First-principles data

[r2SCAN+rVV10] bare β-Si3N4(0001), surface Si atom (bonded to 3 N, and to C of the adsorbate; 0.2 Å below the adsorbate-free surface's top heavy atom) beside intact adsorbed AlMe2(OiPr), coverage 0.67 per nm² (remark: the surface is metastable, as it has a lower form; at best metastable, as a reacted form is lower): minimum Si–N bond length = 1.63 Å, length of the longest silicon–nitrogen bond = 1.82 Å, substrate–adsorbate bond distance d(Si–C) = 1.90 Å